{"compound": "VAsCl", "space_group": "P3m1", "method": "PBE+D3(BJ)", "average volume per atom [Å³ per atom]": 17.4}
{"compound": "Cr2 F2 Ge1 O4", "space_group": "Pnma, no. 62", "method": "r2SCAN meta-GGA", "remark": "not the ground state", "max. atomic spin moment ms [μ_B]": 2.389}